{"compound": "the 180° domain wall on (21-30) in wurtzite GaN", "system": "an IDB* with a kink every 2½ cells, whose step moves those kinks, at +4% biaxial strain across the polar axis", "method": "r2SCAN", "remark": "not checked against measurements", "areal energy density of the domain wall [mJ/m²]": 286.2, "domain-wall motion barrier per unit wall area [mJ/m²]": 158.8, "polarization change across the domain wall [μC/cm2]": 240.2}
{"compound": "interstitial C at the coincidence interface of tetragonal MoSi2(110) with Ta-terminated WC-type TaN(0001)", "system": "most stable site, one solute atom per 0.71 nm², matched at 4:9 surface cells, rotated by 0.1°, TaN strained by 2.8% and 2.5%", "method": "r2SCAN", "remark": "an idealized interface, with no sites tried inside the TaN", "shortest C-Si distance from the solute [angstrom]": 1.94, "shortest C-Ta distance from the solute [angstrom]": 2.04, "shortest C-Mo distance from the solute [angstrom]": 2.09, "Bader charge of the carbon solute [e]": -2.00, "Voronoi cell volume of the C solute [Å3]": 10.1}
{"compound": "transition state of the gas-phase reaction Si(CH3)3(N(CH3)2) + SiF(OSiH3)3 → SiF(CH3)3 + Si(OSiH3)3(N(CH3)2)", "system": "singlet path; second reactant: a molecular model of a fluoride; surface modeled: silica", "method": "ωB97X-D3(BJ)", "Si···N separation in the nascent bond [angstrom]": 1.81, "Si–N Mayer bond order (forming bond)": 0.87}
{"compound": "wurtzite zinc(II) oxide", "system": "substitutional Ni impurity at the Zn site (Ni_Zn), charge +1, spin 3/2, about C3v symmetry, nucleus: Zn with 4 O at 1.96 to 2.03 Å, 3.22 Å from the atom with the most spin, mean of 3 alike", "method": "HSE06", "remark": "the isotropic part lacks core polarization", "isotropic hyperfine coupling constant of ⁶⁷Zn [MHz]": -0.92, "⁶⁷Zn anisotropic hyperfine constant b (A∥ = a + 2b) [MHz]": 0.24}
{"compound": "AlClI2 on Al-terminated γ-TiAl(110)", "method": "RPBE//rev-vdW-DF2", "remark": "the same calculation in rev-vdW-DF2 missed its lab check", "chemisorption or physisorption energy (negative if bound) [eV]": -1.30, "ΔEf [Al(s), HCl(g), HI(g), H2(g) reference] [eV]": -4.04}
{"compound": "w-Zn0.67Mg0.33O with 12.5% Ga and 6.25% compensating vacancies on the cation sublattice", "system": "fully relaxed, single Zn23Mg16Ga6O48 SQS", "method": "r2SCAN+rVV10", "effective coordination number of oxygen": 3.7, "mean bond distance of O to its bonded neighbours [angstrom]": 1.945}
{"compound": "ScGe2", "space_group": "Cmcm", "system": "r2SCAN structure, axes c < a < b", "method": "PBEsol + Boltzmann transport with a constant mean free path", "remark": "not checked against measurements", "transverse orbital magnetoresistance Δρ/ρ at Bλ = 100 T nm (averaged over three axes) [%]": 1.7, "transverse orbital magnetoresistance Δρ/ρ at Bλ = 1000 T nm (averaged over three axes) [%]": 39, "orbital LMR at B × MFP = 100 T nm (mean of three axes) [%]": 0.84, "orbital LMR at B × MFP = 1000 T nm (mean of three axes) [%]": 18}
{"compound": "BaCd11", "space_group": "I41/amd", "system": "r2SCAN structure", "method": "HSE06", "ρ₀λ product along a (constant mean free path approximation) [×10⁻¹⁶ Ω m²]": 28.7, "ρ₀λ product along c (constant mean free path approximation) [×10⁻¹⁶ Ω m²]": 34.8, "resistivity-mean free path product ρλ in the constant-λ approximation (from the orientationally averaged conductivity) [×10⁻¹⁶ Ω m²]": 30.5}